Simulation summary

## orthorhombic SnTi3, at 12 GPa
PBEsol results
DOS within ~0.2 eV of E_F: 0.845 states/eV per atom

## ZnAl4As4S (R3m)
PBEsol results
Debye temperature (elastic): 375.0 K

## Sn3Si5C6Ge2 (P3m1), +0.8% biaxial strain in the (0001) plane
r²SCAN results
DOS within ~0.4 eV of E_F: 0.107 states/eV per atom

## vanadium(IV) telluride (No. 160), at 0.5 GPa
r²SCAN+D3(BJ) results
unit-cell edge length a: 3.609 Å
c: 20.21 Å
density ρ: 6.691 g/cc
mean distance to the closest neighbouring atom: 2.701 Å